Calculated properties

1. Ni2GaAl (Fm-3m), (110) surface, 6.1 Å film: r2SCAN meta-GGA average nearest-neighbour interatomic distance 2.437 Å, distance between the top and bottom atomic planes of the slab 4.321 Å, minimum interatomic distance 2.384 Å
2. ScGaTa2O8 (Cm): revPBE ΔE_f -2.67 eV per atom
3. Ba2LaTaO6 (R-3): DFT (PBE) theoretical widest gap in the density of states around E_F 3.702 eV, theoretical occupied-unoccupied gap 3.702 eV
4. Sn3Si2GeO12 (P2): DFT (PBE) (remark: doubtful: the cell and its end members may not have kept one structure) mixing enthalpy with respect to P2 SnSiO4 and P2 SnGeO4 3.114 meV atom⁻¹